Computed values

Task: estimate the PBEsol ΔSCF on r2SCAN+rVV10 geometries result for a surface Hf atom (bonded to 5 O, and to O and C of the adsorbate; 0.8 Å below the adsorbate-free surface's top heavy atom) beside intact adsorbed CO2 on clean m-HfO₂(001) (areal coverage of 0.95 per square nanometer) (remark: its lab check passed, but had no case like this; the surface is metastable, as it has a lower form; its calibration, in a metal, may not carry over; less sure for a transition metal in a compound).
Answer: Hf 4f7/2 core ionization energy (relative to the vacuum level of the surface with no adsorbate, calibrated using one experimental peak) 22.11 eV